{"compound": "SiBr2I2* dissociation to SiBrI2* and Br* on Mo/Si-terminated t-MoSi2(110)", "method": "rev-vdW-DF2", "remark": "the barrier may be too low, as DFT didn't follow the whole path", "breaking Br-Si bond distance at the TS [Å]": 3.63, "magnitude of the imaginary vibrational wavenumber at the saddle point, slab kept rigid [cm-1]": 28, "net Bader charge on the adsorbate in the activated complex [e]": -0.80, "ΔZPE‡ (forward) [eV]": 0.00}
{"compound": "bare Ti(0001)", "system": "C atom (in C4MoO4; bonded to O and Mo) of reacted Mo(CO)6 (split into C4MoO4 (on Ti), C (on Ti), O (on Ti) and CO (on Ti)), coverage 0.84 per nm²", "method": "PBEsol ΔSCF on r2SCAN+rVV10 geometries", "remark": "its lab check passed, but had no case like this; other products may be lower", "C 1s core-level binding energy (CLBE, Fermi-level reference, aligned to one measured peak) [eV]": 285.49}
{"compound": "rutile GeO2", "system": "Al_Ge-H_i pair, charge 0, C1 symmetry", "method": "RPBE at r2SCAN's lattice", "d(H–O) at the defect [Å]": 0.993, "H···O distance from the defect H atom to the nearest acceptor it points toward [Å]": 1.906, "interatomic distance d_Al–O from the defect Al, averaged over 4 adjacent O atoms [Å]": 1.863}
{"compound": "the aqueous oxidation of the Si-H bond of Si(SiH3)2F-H (a cluster model of silicon) by H2O2 with NH3", "system": "3 further explicit waters, etchant at 1 mol/L, its parts already together, multistep oxidation", "method": "LC-ωPBE-D3(BJ)/SMD//B3LYP-D4", "remark": "this method missed its lab check", "relative Gibbs energy of the pre-reactive complex (25 °C, separated reactants as zero) [kJ mol⁻¹]": 24.6, "relative Gibbs energy of the intermediate adduct (25 °C, separated reactants taken as zero) [kJ mol⁻¹]": 3.8, "relative Gibbs energy of TS2 at 25 °C (forming H–O, breaking Si–H and O–O, separated reactants = 0) [kJ mol⁻¹]": 87.4, "product-complex free energy at 25 °C, referenced to the free reactants [kJ mol⁻¹]": -424.0}
{"compound": "encounter complex of MoBr4 and CH3CH2I en route to the oxidative-addition product Mo(C2H5)Br4I in the gas phase", "system": "triplet", "method": "ωB97X-D3(BJ)", "S − S(separated reactants) at 298 K and 1 bar [J/(mol K)]": -154.8, "Hirshfeld fragment charge (first reactant) [e]": -0.23, "N_α − N_β on the first reactant fragment": 1.97}
{"compound": "Ga-Zn-O in the amorphous phase (Ga:Zn at. ratio 2:1)", "system": "48 Ga atoms, defect-free, quenched sample 5", "method": "r²SCAN", "remark": "not checked against measurements; a learned potential made the glass", "average initial-state chemical shift in Ga 1s binding energy for the 33 sites that are 4-fold coordinated by oxygen, referenced to the mean over all gallium sites [eV]": 0.01, "average initial-state chemical shift in Ga 1s binding energy for the 15 sites that are 5-fold coordinated by oxygen, referenced to the mean over all gallium sites [eV]": -0.02}
{"compound": "hydroxylated monoclinic HfO2(-111), with 2.3 terminal OH and 2.3 bridging OH per nm²", "system": "Ta atom (in C8H24N4Ta; bonded to 4 N, and to 2 O of the surface) of the adsorbed product of the step O-H* + Ta(NMe2)5 → O-Ta(NMe2)4* + HNMe2, coverage 0.76 per nm²", "method": "PBEsol ΔSCF on r2SCAN+rVV10 geometries", "remark": "its lab check passed, but had no case like this; its calibration, in a metal, may not carry over; the product may have lower forms; less sure for a transition metal in a compound", "E_B(Ta 4f7/2) (adsorbate-free surface E_vac = 0, calibrated to one experimental line) [eV]": 29.61}
{"compound": "interstitial O near the interface of HfO2/SiO2 on Si(110)", "system": "1.1 Å into the amorphous HfO2 from interface 3, the second interface of SiO2 with HfO2, bonded to 3 Hf + 1 O at charge 0, bonded to 2 Hf at charge -2", "method": "HSE", "remark": "one site in one model; one charge is only metastable; this method missed its lab check; includes rebonding", "ΔQ (0/-1) [amu^½ Å]": 6.1}
{"compound": "isolated Al adatom at the B-type step (triangular microfacet) on Pt(111)", "method": "RPBE", "remark": "the same calculation in r2SCAN+rVV10 missed its lab check on metal adatoms; the program warned about an electronic state", "step-foot adsorption energy, E_ads = E(slab+atom) − E(slab) − E(atom) [eV]": -5.083}
{"compound": "alpha-Ge", "system": "S_Ge-v_Ge pair, at the measured lattice, charge +1, spin 1/2, about Cs symmetry", "method": "r2SCAN on HSE06 geometries", "remark": "probably depends on the cell's size; sensitive to the k-mesh", "summed spin population Σρ(Ge) [electrons]": 0.99, "summed spin population Σρ(S) [electrons]": 0.01}
{"compound": "wurtzite GaN", "space_group": "P63mc, hexagonal", "system": "Fe_Ga-In_Ga pair, charge 0, spin 5/2, about Cs symmetry, nucleus: Ga with 4 N at 1.94 to 1.96 Å, 3.19 Å from the atom with the most spin, mean of 2 alike", "method": "r2SCAN on HSE06 geometries", "remark": "the sign means little, as η is near 1", "⁶⁹Ga quadrupole coupling constant [MHz]": -2.17}
{"compound": "bare Co(0001)", "system": "C atom (bonded to 3 H and Ga; one of 2 alike) of intact adsorbed GaMe3, coverage 1.19 per nm²", "method": "r2SCAN ΔSCF on r2SCAN+rVV10 geometries", "remark": "not checked against measurements; at best metastable, as a reacted form is lower", "C 1s CLS (ref.: C bonded to 3 H and Ga in GaMe3 gas, WF of adsorbate-free surface added) [eV]": -1.71, "initial-state part of the C 1s shift (relative to C bonded to 3 H and Ga in gaseous GaMe3, after adding the adsorbate-free surface's work function) [eV]": 0.74, "final-state (screening) part of the C 1s shift (relative to C bonded to 3 H and Ga in gaseous GaMe3, after adding the adsorbate-free surface's work function) [eV]": -2.45}